Simulation summary

Calculations on orthorhombic TaNb$_{2}$Hg$_{6}$In$_{3}$ in Cmmm with HSE06 yield a DOS near E$_{F}$ (about ±0.4 eV) of 0.442 states/eV per atom. Calculations on HfTaSe4 in C2/m with optB88-vdW yield a DOS near E$_{F}$ (about ±0.4 eV) of 0.366 states/eV per atom. With PBEsol, we obtain for GaAl7N4As4 in R3m a DOS near E$_{F}$ (about ±0.4 eV) of 0.152 states/eV per atom. Calculations on triclinic Mn$_{2}$AsPSe$_{8}$ in P-1 with vdW-DF-cx yield a DOS near E$_{F}$ (about ±0.4 eV) of 0.373 states/eV per atom, a spin polarization near the Fermi level of -11.72 % and a maximum spin magnetic moment on a single atom of 2.623 Bohr magnetons. With r2SCAN, we obtain for InCrO2 in R-3m a DOS near E$_{F}$ (about ±0.4 eV) of 0.074 states/eV per atom, a spin polarization near the Fermi level of 10.08 % and a maximum spin magnetic moment on a single atom of 2.601 Bohr magnetons. Calculations on trigonal HfTi$_{5}$C$_{6}$ in P-3m1 with PBEsol+SOC yield a DOS near E$_{F}$ (about ±0.4 eV) of 0.165 states/eV per atom. With PBEsol, we obtain for orthorhombic Ag$_{2}$ZnSiS$_{2}$Te$_{2}$ in Fmm2 a DOS near E$_{F}$ (about ±0.4 eV) of 0.082 states/eV per atom, a modulus of rigidity (Hill average) of 17.01 GPa, an isotropic Young's modulus in the Voigt–Reuss–Hill (VRH) scheme of 46.49 GPa, a maximum zone-centre phonon frequency ω$_{max}$ of the modelled cell of 419.2 cm-1, a Poisson's ratio (Hill) of 0.366 and a longitudinal sound speed in the polycrystalline material of 3.883 km s⁻¹. Calculations on monoclinic La$_{2}$SbSe in C2/m with HSE03 yield a DOS near E$_{F}$ (about ±0.4 eV) of 0.369 states/eV per atom. Calculations on tetragonal IrRhPt$_{10}$ in I4/mmm (external pressure of 3 GPa) with PBEsol yield a DOS near E$_{F}$ (about ±0.4 eV) of 1.443 states/eV per atom. With HSE06, we obtain for monoclinic Zr$_{2}$Co$_{2}$Ag in C2/m (remark: doubtful: it relaxed to a cell whose proportions differ from the given one's by over 8%) a DOS near E$_{F}$ (about ±0.4 eV) of 0.538 states/eV per atom, a spin polarization near the Fermi level of -2.66 % and a maximum spin magnetic moment on a single atom of 1.702 Bohr magnetons. Calculations on orthorhombic Ba$_{4}$Pt$_{2}$ZnCuSb$_{4}$ in Imm2 (uniaxially strained by -2% along [001]) with r2SCAN+D3(BJ)-ATM yield a DOS near E$_{F}$ (about ±0.4 eV) of 0.221 states/eV per atom, a strain energy of 3.492 meV/atom and a stress along the uniaxial loading direction (positive for tension) of -1.942 GPa. Calculations on orthorhombic V$_{3}$CuAg in Cmcm with rev-vdW-DF2 yield a DOS near E$_{F}$ (about ±0.4 eV) of 0.846 states/eV per atom.